β-Cu2HgI4 in I-42m, -1.2% biaxial strain in the (100) plane by LDA -> directionally averaged hole effective mass (harmonic mean) 0.372 m0, strain energy 0.712 meV atom⁻¹, average in-plane stress (tensile positive) -0.337 GPa
trigonal Ba2Bi2Se5 in P-3m1, No. 164 by r2SCAN+rVV10 -> directionally averaged hole effective mass (harmonic mean) 0.506 m0